DFT results

Mn₃H₁₃P₇O₁₇ (P1) by r²SCAN+U+rVV10 -> incompressibility 13 GPa
SnHfSc (P4/nmm) by r²SCAN -> shear modulus 39 GPa, modulus of elasticity 102 GPa
Cu2CdSnTe2S2 (Fmm2) by r²SCAN+rVV10 -> ΔHf -0.34 eV per atom
CoCeSi (Pnma), (101)-oriented surface by RPBE (remark: on (101), next to Ce, Co and Si) -> dissociative adsorption barrier of gas-phase N₂ (RPBE) 0.04 eV, dissociation barrier of adsorbed N₂ (RPBE) 0.58 eV, RPBE transition-state energy for N₂ dissociation 0.04 eV, RPBE energy of N₂ fragments coadsorbed on neighboring sites -1.90 eV